Calculations on C$_8$H$_6$O$_2$ (P2$_1$/c, No. 14) with r²SCAN+D3(BJ) (remark: doubtful) yield a m$_h$* (harmonic average over directions) of 7.743 m_0.

With TASK, we obtain for C$_{10}$H$_4$F$_2$O$_2$S (Pnma, No. 62) (at 1.5 GPa) a m$_h$* (harmonic average over directions) of 7.918 m_0.

With DFT (PBEsol), we obtain for Ca$_6$SSe$_3$Te$_2$ (C2/m, No. 12) a m$_h$* (harmonic average over directions) of 0.365 m_0.

With DFT (PBEsol), we obtain for MgCd$_5$SSe$_5$ (P3m1, No. 156) a m$_h$* (harmonic average over directions) of 0.249 m_0, a Voigt–Reuss–Hill shear modulus of 15.03 GPa, a Hill-averaged Young's modulus of 41.17 GPa, a C$_{11}$ of 73.56 GPa and a C$_{12}$ of 44.71 GPa.